We ran DFT-PBE on MoBe3 (space group R-3m) and found that its formation energy from the elements is -0.02 eV per atom.
We ran DFT-r2SCAN on Mn6CoZnC2 (space group Fm-3m) and found that its highest magnetic moment on any atom is 2.96 μ_B, its μ0M is 2.02 T, its abs((N_↑ − N_↓)/(N_↑ + N_↓)) at EF is 12 % and its magnetic energy difference ΔE = E_other − EFM (lowest-energy other order) is 15 meV per magnetic atom.
When Ca2TiReO6 (space group P-1) is calculated with DFT-r2SCAN, the net magnetic moment μ is 0.00 μB/atom.
We ran DFT-HSE06 on FrTlY2Te4 (space group P2/m) and found that its theoretical bandgap is 1.69 eV.
We ran r2SCAN+rVV10 on ZnSnSb2 (zinc tin antimonide) (space group I-42d) and found that its modulus of rigidity (G) is 27 GPa and its elastic modulus (E) is 69 GPa.
We ran DFT-PBE on antifluorite potassium hexachlororhenate (space group Fm-3m) and found that its net magnetic moment μ is 0.00 μB/atom.
When MgNi4Ga3 (space group Im-3m) is calculated with DFT-r2SCAN, the formation energy from the elements is -0.34 eV per atom.
When Rb2Sr2Te3 (space group I213) is calculated with r2SCAN+rVV10, the net magnetic moment μ is 0.00 μB/atom.